Simulation summary

monoclinic V10CuAg in C2/m by DFT-PBEsol (remark: doubtful: the cell and its end members may not have kept one structure) → mixing energy relative to V5Ag and V5Cu in the Cmmm structure 8.196 meV per atom